Computed values

HSE06 on r²SCAN geometries (VASP) predicts that Sb_Ga at the (111) intrinsic stacking fault in gallium arsenide (GaAs) in F-43m, #216 (charge 0) (remark: not checked against measurements) has a segregation energy (on the site nearest the fault plane, negative if bound) of -0.250 eV.

r²SCAN predicts that substitutional Al on the Cu site at the maximum of the generalized stacking fault energy (GSFE) curve for 1/6[11-2] slip on the (111) plane in copper (Cu) in Fm-3m, #225 (remark: not checked against measurements) has a segregation energy (on the site nearest the fault plane, negative if bound) of -0.034 eV and a change in the fault energy per 1% of sites (estimated for a dilute random solution) of -2.0 mJ/m².

HSE06 on r²SCAN geometries predicts that Zr_Al at the inversion domain boundary with the IDB* structure on the (10-10) plane in aluminum nitride (AlN) in P6₃mc, #186 (charge +1) (remark: not checked against measurements) has a segregation energy (on the site nearest the fault plane, negative if bound) of -0.022 eV and a segregation energy (on the lowest site near the fault, negative if bound) of -0.029 eV.

RPBE on r²SCAN geometries gives interstitial B at the coherent twin boundary on (112) in Nb in Im-3m (after sliding sideways from the ideal structure) (remark: not checked against measurements; may be too low, as whole planes slid; may not be converged with the cell's size) a segregation energy (on the lowest site in the fault, negative if bound) of -0.232 eV.

RPBE on r²SCAN geometries gives O replacing Si at a stacking fault with (110) fault plane in molybdenum disilicide (MoSi₂) in I4/mmm, #139 (with a shift of 1/4[1-11]) (remark: not checked against measurements; the reference site may not be converged; a lower structure may be missing) a segregation energy (on the site nearest the fault plane, negative if bound) of -0.536 eV.

HSE06 on r²SCAN geometries predicts that Ge on C's site at the extrinsic stacking fault on (111) in SiC in F-43m (charge 0) (remark: not checked against measurements) has a segregation energy (on the site nearest the fault plane, negative if bound) of -0.022 eV.

r²SCAN (VASP) gives the Al vacancy at the antiphase boundary on (111) in scandium trialuminide (Al₃Sc) in Pm-3m, #221 (with a shift of 1/2[1-10]) (remark: not checked against measurements) a segregation energy (on the site nearest the fault plane, negative if bound) of 0.277 eV and a segregation energy (on the lowest site near the fault, negative if bound) of -0.313 eV.

r²SCAN gives substitutional Mo on the Ta site at the maximum of the generalized stacking fault energy (GSFE) curve for 1/2[1-11] slip on the (110) plane in tantalum (Ta) in Im-3m, #229 (remark: not checked against measurements) a segregation energy (on the site nearest the fault plane, negative if bound) of 0.221 eV, a segregation energy (on the lowest site near the fault, negative if bound) of 0.004 eV and a change in the fault energy per 1% of sites (estimated for a dilute random solution) of 11.4 mJ/m².

r²SCAN predicts that gallium on a ruthenium site at an I1-type (0001) stacking fault in ruthenium (Ru) in P6₃/mmc, #194 (remark: not checked against measurements; the reference site may not be converged) has a segregation energy (on the site nearest the fault plane, negative if bound) of -0.310 eV.

r²SCAN gives substitutional Rh on the Mo site at the maximum of the generalized stacking fault energy (GSFE) curve for 1/2[1-11] slip on the (110) plane in molybdenum (Mo) in Im-3m, #229 (remark: not checked against measurements) a segregation energy (on the site nearest the fault plane, negative if bound) of -0.814 eV and a change in the fault energy per 1% of sites (estimated for a dilute random solution) of -48.1 mJ/m².

r²SCAN gives Zr on Ga's site at the intrinsic stacking fault on (111) in GaSb in F-43m (charge +1) (remark: not checked against measurements) a segregation energy (on the site nearest the fault plane, negative if bound, from the side of the polar fault on which the guest's energy is lower) of -0.169 eV.

r²SCAN gives Ag_Pt at the (111) intrinsic stacking fault in platinum (Pt) in Fm-3m, #225 (remark: not checked against measurements) a segregation energy (on the site nearest the fault plane, negative if bound) of -0.067 eV.

r²SCAN (VASP) predicts that Sb solute atom at an Al lattice site, coherent TB on (111), in aluminum (Al) in Fm-3m, #225 (remark: not checked against measurements) has a segregation energy (on the site nearest the fault plane, negative if bound) of -0.110 eV.

RPBE on rescaled rev-vdW-DF2 geometries predicts that Ti in place of one Co atom 0.9 Å below the Co/Si-terminated CoSi(100) surface (remark: the same calculation in rev-vdW-DF2 missed its lab check on pure metals) has a segregation energy (from the like site 4.3 Å deep, negative if this site is favored) of -1.26 eV.

r²SCAN predicts that Zn on Rh's site at the coherent twin boundary on (111) in Rh in Fm-3m (remark: not checked against measurements) has a segregation energy (on the site nearest the fault plane, negative if bound) of -0.079 eV.

RPBE on r²SCAN geometries gives Mg solute atom at an W lattice site, coherent TB on (112), in tungsten (W) in Im-3m, #229 (remark: not checked against measurements; the reference site may not be converged) a segregation energy (on the site nearest the fault plane, negative if bound) of 0.075 eV and a segregation energy (on the lowest site near the fault, negative if bound) of -0.116 eV.